Q: What does r2SCAN give for Ba2VN3 [Cmce]?
A: The wavenumber ν̃ of the most intense IR line is 678 cm-1, the band strength A of the most intense IR absorption is 2781 km/mol, the total integrated IR intensity is 8769 km/mol and the highest polar longitudinal optical phonon frequency is 913 cm-1.

Task: estimate the r²SCAN + spin-orbit coupling result for n-type conduction in Ca3SnH2 [Cmcm] (remark: The undoped crystal's own electrons and holes change the coefficient by 10 μV/K or more up to 10¹⁸ per cm³ at 600 K and up to 10¹⁹ at 900 K, and the second set's often at heavier doping and lower temperature too. Those values hang on the gap, and on giving electrons and holes the same relaxation time. r2SCAN usually makes a gap too narrow. HSE06 gives these bands a gap of 0.51 eV).
Answer: (S²σ/τ)_max at T = 300 K 3.2 ×10¹⁰ W/(m K² s), (S²σ/τ)_max at T = 600 K 8.5 ×10¹⁰ W/(m K² s) and (S²σ/τ)_max at T = 900 K 14 ×10¹⁰ W/(m K² s)